Calculated properties

compound & symmetry & theory & result \\
\hline
CaRuRhAs₂ & I-4m2 & r²SCAN & first-neighbor distance r(Rh–As) 2.42 Å; first-neighbor distance r(Ru–As) 2.42 Å; first-neighbor distance r(Ca–As) 3.24 Å \\
Ti₆InSb & Amm2 & r²SCAN & nearest-neighbour spacing d(Ti–Ti) 2.77 Å; first-neighbor distance r(Ti–In) 2.86 Å; first-neighbor distance r(Ti–Sb) 2.87 Å \\
Pb₂OsO₆ & P2₁/c & r²SCAN & first-neighbor distance r(Os–O) 1.85 Å; first-neighbor distance r(Pb–O) 2.34 Å \\
NiCm2SnO6 & P21/c & r2SCAN+U & first-neighbor distance r(Sn–O) 2.06 Å; first-neighbor distance r(Ni–O) 2.09 Å; closest curium–oxygen separation 2.32 Å \\